Computed values

monoclinic hafnium oxide, Nb-vacancy pair (Nb_Hf–V_O), charge -3, spin 1, on the O site with 3 Hf at a mean 2.08 Å, about C1 symmetry, nucleus: Hf with 7 O at 2.04 to 2.26 Å, 3.85 Å from the atom with the most spin
functional: HSE06 hybrid DFT
remark: hardly checked against measurements for such a metal; the ground state is unsure; the isotropic part lacks core polarization
principal ¹⁷⁷Hf hyperfine value (smallest in size): 4.43 MHz
principal ¹⁷⁷Hf hyperfine value (middle in size): 4.63 MHz
principal ¹⁷⁷Hf hyperfine value (largest in size): 5.17 MHz

HfZrO4 (Pc), La on Hf's site next to Y on Zr's site, polar orthorhombic phase, Hf and Zr in alternate (001) planes, charge -1, spin 1/2, about C1 symmetry, nucleus: Hf with 7 O at 2.07 to 2.20 Å, 2.13 Å from the atom with the most spin
functional: HSE06 hybrid DFT
remark: this charge is never the stable one; the defect's images may have set the spin's place; the isotropic part lacks core polarization
principal ¹⁷⁷Hf hyperfine value (smallest in size): -15.1 MHz
principal ¹⁷⁷Hf hyperfine value (middle in size): -15.3 MHz
principal ¹⁷⁷Hf hyperfine value (largest in size): -16.6 MHz